Computed values

MACE-MPA-0 (machine-learned potential) predicts that Sc5SbSe5 [C2/m] has an arithmetic mean of the Voigt and Reuss shear moduli of 41.26 GPa, an E_Hill of 100.0 GPa, a ν (Hill average) of 0.212, a longitudinal wave speed cL in a polycrystal of 4.830 km/s, a polycrystalline shear wave velocity of 2.919 km/s and a Debye temperature from elastic constants of 337.2 K.
PET-OMat-S (machine-learned potential) predicts that tetragonal Ta4VCrFe2 intermetallic [#123] has an arithmetic mean of the Voigt and Reuss shear moduli of 75.28 GPa, an E_Hill of 201.8 GPa, a maximum zone-centre phonon frequency ω_max of the modelled cell of 305.6 cm-1, a Ta2CrFe–Ta2VFe mixing energy (Pm-3m endmembers as reference) of 5.533 meV per atom, a ν (Hill average) of 0.340 and a longitudinal wave speed cL in a polycrystal of 4.847 km/s.
DFT (PBEsol) gives orthorhombic Ca2CdBi2 intermetallic [#36] an arithmetic mean of the Voigt and Reuss shear moduli of 19.93 GPa, an E_Hill of 50.17 GPa, a ν (Hill average) of 0.258, a longitudinal wave speed cL in a polycrystal of 3.010 km/s, a polycrystalline shear wave velocity of 1.718 km/s and a Debye temperature from elastic constants of 182.9 K.
PET-OMat-S (machine-learned potential) predicts that orthorhombic IrNi5PtAg intermetallic [#24] has an arithmetic mean of the Voigt and Reuss shear moduli of 72.25 GPa, an E_Hill of 192.5 GPa, a maximum zone-centre phonon frequency ω_max of the modelled cell of 256.8 cm-1, an IrNi6Ag–IrPt6Ag mixing energy (P4/mmm endmembers as reference) of -16.05 meV per atom, a ν (Hill average) of 0.332 and a longitudinal wave speed cL in a polycrystal of 4.744 km/s.
DFT (PBEsol) gives SrPo [Fm-3m] an arithmetic mean of the Voigt and Reuss shear moduli of 19.01 GPa, an E_Hill of 47.55 GPa, a second-order elastic constant C11 of 76.92 GPa, a second-order elastic constant C12 of 9.24 GPa, a second-order elastic constant C44 of 12.66 GPa and a ν (Hill average) of 0.251.
MACE-MPA-0 (machine-learned potential) gives NbVW2Ti4C8 [C2/m] an arithmetic mean of the Voigt and Reuss shear moduli of 185.4 GPa, an E_Hill of 462.9 GPa, a maximum zone-centre phonon frequency ω_max of the modelled cell of 720.7 cm-1, a NbWTi2C4–VWTi2C4 mixing energy (R-3m endmembers as reference) of -0.707 meV per atom, a ν (Hill average) of 0.249 and a longitudinal wave speed cL in a polycrystal of 8.248 km/s.
PET-OMat-S+D3(BJ) (machine-learned potential) predicts that triclinic Hg2Zn3CdS2Se4 [#1] has an arithmetic mean of the Voigt and Reuss shear moduli of 20.05 GPa, an E_Hill of 53.92 GPa, a maximum zone-centre phonon frequency ω_max of the modelled cell of 303.6 cm-1, a HgZn2SSe2–HgCd2SSe2 mixing energy (Cm endmembers as reference) of 2.118 meV per atom, a ν (Hill average) of 0.344 and a longitudinal wave speed cL in a polycrystal of 3.708 km/s.
vdW-DF2 gives triclinic AsP3 [#2] an arithmetic mean of the Voigt and Reuss shear moduli of 14.05 GPa, an E_Hill of 35.62 GPa, a mixing energy relative to P and As in the Cmce structure of 20.96 meV per atom and a ν (Hill average) of 0.268.
EAM (force field) gives monoclinic Ag4Cu5 intermetallic [#12] an arithmetic mean of the Voigt and Reuss shear moduli of 25.43 GPa, an E_Hill of 71.23 GPa, a ν (Hill average) of 0.401, a longitudinal wave speed cL in a polycrystal of 4.025 km/s, a polycrystalline shear wave velocity of 1.639 km/s and a Debye temperature from elastic constants of 226.0 K.
MACE-MPA-0 (machine-learned potential) gives hexagonal iridium zinc germanide IrZn2Ge [#194] an arithmetic mean of the Voigt and Reuss shear moduli of 38.11 GPa, an E_Hill of 104.8 GPa, a second-order elastic constant C11 of 206.4 GPa, a second-order elastic constant C12 of 155.3 GPa, a second-order elastic constant C13 of 82.04 GPa and a second-order elastic constant C33 of 213.1 GPa.
MACE-MPA-0 (machine-learned potential) gives ZrNi3Ge2 [P63/mmc] an arithmetic mean of the Voigt and Reuss shear moduli of 61.53 GPa, an E_Hill of 164.2 GPa, a second-order elastic constant C11 of 290.2 GPa, a second-order elastic constant C12 of 149.1 GPa, a second-order elastic constant C13 of 119.3 GPa and a second-order elastic constant C33 of 183.6 GPa.
SevenNet-0 (machine-learned potential) gives trigonal Sr6Rh2Ag intermetallic [#162] an arithmetic mean of the Voigt and Reuss shear moduli of 8.59 GPa, an E_Hill of 22.74 GPa, a second-order elastic constant C11 of 34.26 GPa, a second-order elastic constant C12 of 16.12 GPa, a second-order elastic constant C13 of 15.68 GPa and a second-order elastic constant C33 of 30.33 GPa.
PET-OMat-S (machine-learned potential) gives monoclinic Sr2GaSiN [#11] an arithmetic mean of the Voigt and Reuss shear moduli of 32.87 GPa, an E_Hill of 80.85 GPa, a maximum zone-centre phonon frequency ω_max of the modelled cell of 590.9 cm-1, a ν (Hill average) of 0.230, a longitudinal wave speed cL in a polycrystal of 4.803 km/s and a polycrystalline shear wave velocity of 2.844 km/s.
SevenNet-l3i5 (machine-learned potential) predicts that trigonal Fe6Co5Ni intermetallic [#164] has an arithmetic mean of the Voigt and Reuss shear moduli of 73.35 GPa, an E_Hill of 201.3 GPa, a second-order elastic constant C11 of 399.1 GPa, a second-order elastic constant C12 of 174.9 GPa, a second-order elastic constant C13 of 172.5 GPa and a second-order elastic constant C33 of 546.6 GPa.
EAM (force field) gives orthorhombic Pd2PtNi5 intermetallic [#65] an arithmetic mean of the Voigt and Reuss shear moduli of 56.43 GPa, an E_Hill of 153.2 GPa, a maximum zone-centre phonon frequency ω_max of the modelled cell of 269.5 cm-1, a Pt3Ni5–Pd3Ni5 mixing energy (Cmmm endmembers as reference) of 22.34 meV per atom, a ν (Hill average) of 0.358 and a longitudinal wave speed cL in a polycrystal of 4.651 km/s.
PET-OMat-S (machine-learned potential) predicts that tetragonal MnAgZn intermetallic [#129] has an arithmetic mean of the Voigt and Reuss shear moduli of 42.55 GPa, an E_Hill of 112.4 GPa, a second-order elastic constant C11 of 161.6 GPa, a second-order elastic constant C12 of 78.43 GPa, a second-order elastic constant C13 of 89.26 GPa and a second-order elastic constant C33 of 114.6 GPa.